At the r2SCAN level, rhombohedral Zr7Sr2O16 (R-3, rhombohedral) shows a density of 5.57 g/cc, an E_hull (compound itself excluded from the hull) of -5 meV atom⁻¹ and a cohesion energy of 7.24 eV atom⁻¹.
According to r²SCAN+rVV10, monoclinic CdAg2SiTe2Se2 (C2, monoclinic) has a density of 5.73 g/cc, an E_hull (compound itself excluded from the hull) of 60 meV atom⁻¹ and a cohesion energy of 3.15 eV atom⁻¹.
At the r2SCAN level, tetragonal Ni2UGe2 (I4/mmm, tetragonal) shows a density of 10.30 g/cc, an E_hull (compound itself excluded from the hull) of 13 meV atom⁻¹, a cohesion energy of 5.03 eV atom⁻¹ and a DOS(E_F) of 0.54 per eV per atom.
At the r2SCAN level, orthorhombic Pb4La5 (Pnma, orthorhombic) shows a density of 8.08 g/cc, an E_hull (compound itself excluded from the hull) of 2 meV atom⁻¹, a cohesion energy of 4.27 eV atom⁻¹ and a DOS(E_F) of 0.37 per eV per atom.
According to r²SCAN+U+rVV10, trigonal CrNi7O16 (P-3m1, trigonal) has a density of 5.11 g/cc and an E_hull (compound itself excluded from the hull) of 203 meV atom⁻¹.
According to HSE06, La8V7WO32 (P1) has a density of 5.33 g/cc and an E_hull (compound itself excluded from the hull) of 39 meV atom⁻¹.
According to r2SCAN, tetragonal Li2KBN2 (I4/mmm, tetragonal) has a density of 2.18 g/cc, an E_hull (compound itself excluded from the hull) of -33 meV atom⁻¹ and a cohesion energy of 4.16 eV atom⁻¹.
At the r2SCAN level, orthorhombic Sc6AsS4 (Cmcm, orthorhombic) shows a density of 3.85 g/cc, an E_hull (compound itself excluded from the hull) of 12 meV atom⁻¹, a cohesion energy of 5.35 eV atom⁻¹ and a DOS(E_F) of 0.60 per eV per atom.
According to r2SCAN, tetragonal ZrCaSb (P4/nmm, tetragonal) has a density of 5.23 g/cc, an E_hull (compound itself excluded from the hull) of 18 meV atom⁻¹, a cohesion energy of 4.36 eV atom⁻¹ and a DOS(E_F) of 0.27 per eV per atom.
At the r2SCAN level, orthorhombic Al2CS (Pna2_1, orthorhombic) shows a density of 2.68 g/cc, an E_hull (compound itself excluded from the hull) of -32 meV atom⁻¹ and a cohesion energy of 5.17 eV atom⁻¹.
At the r2SCAN level, rhombohedral SbSiTe3 (R-3, rhombohedral) shows a density of 5.18 g/cc, an E_hull (compound itself excluded from the hull) of -22 meV atom⁻¹ and a cohesion energy of 2.95 eV atom⁻¹.
At the r2SCAN level, tetragonal TaHfN (P4/nmm, tetragonal) shows a density of 14.69 g/cc, an E_hull (compound itself excluded from the hull) of 48 meV atom⁻¹, a cohesion energy of 7.60 eV atom⁻¹ and a DOS(E_F) of 0.44 per eV per atom.